Computed values

rev-vdW-DF2 predicts that Mg3Ta2NbN6 in C2/m (remark: doubtful: it includes the strain energy of another functional's geometry) has an energy relative to the composition-weighted average of MgTaN2 and MgNbN2 in their R-3m forms of -6.233 meV atom⁻¹.